bare W(100), one impact of a neutral 25 eV He atom, incident along the normal, on a line that passes 1.41 Å from W at the top and 1.74 Å from W at the top, slab at 0 K, depths below the host's highest atom, negative above it by r²SCAN molecular dynamics (remark: one trajectory, not a mean) -> kinetic energy (KE) of the substrate atoms at a simulation time of 82.6 fs 1.77 eV, kinetic energy (KE) of the substrate atoms at a simulation time of 208.6 fs 1.40 eV